LDA gives TiSiO4 (P2) (+1% biaxial strain in the (010) plane) (remark: doubtful) a hole mass (harmonic mean over directions) of 1.991 m_e.
GGA-PBEsol gives rhombohedral BiMn2SbO6 (R3, No. 146) (+0.75% isotropic strain within the (0001) plane) a net moment of 0.8 μB/atom.